compound & symmetry & system & theory & remark & result \\
\hline
wurtzite GaN & P63mc & Fe on Ga's site next to Li on Ga's site, charge -2, spin 5/2, about Cs symmetry & HSE06 & - & net spin on all the Fe atoms 4.11 electrons; net spin on all the Ga atoms 0.11 electrons; net spin on all the Li atoms 0.01 electrons; net spin on all the N atoms 0.78 electrons \\
hexagonal lanthanum oxide & - & Fe incorporated on the La sublattice, q = +2, S = 7/2, approximate Cs symmetry & PBEsol on HSE06 geometries & not a gapped ground state in this method & net spin on all the Fe atoms 3.93 electrons; net spin on all the La atoms 0.07 electrons; net spin on all the O atoms 3.00 electrons \\